{"formula": "copper indium gallium telluride Cu2InGaTe4", "sg": "I-4, no. 82", "case": "neutral copper on the tellurium site, supercell size: 32 atoms, reference: pure elements", "xc": "DFT-PBE", "defect formation energy [eV]": 2.44}